Calculated properties

| compound | space group | method | result |
|---|---|---|---|
| Hf₅Pd | P4/mmm, tetragonal | r2SCAN meta-GGA | compression modulus 118 GPa |
| Sr₄Cl₃FAt₄ | I4̄2m, tetragonal | PET-MAD-S 1.6+D3(BJ) (machine-learned potential) | heat of formation -2.54 eV/atom |